{"formula": "K2ReH9", "sg": "P-62m", "xc": "GW (G0W0@r²SCAN)", "calculated Eg^dir [eV]": 8.04, "QP weight at the VBM": 0.80, "Z factor at the conduction band edge": 0.84, "calculated electronic band gap Eg with SOC included [eV]": 7.81, "calculated lowest direct energy gap with spin–orbit effects [eV]": 7.93}
{"formula": "AlInBa2", "sg": "Amm2", "xc": "r2SCAN meta-GGA", "interband ε2 at 3 eV": 9.7, "interband ε2 at 5 eV": 4.2}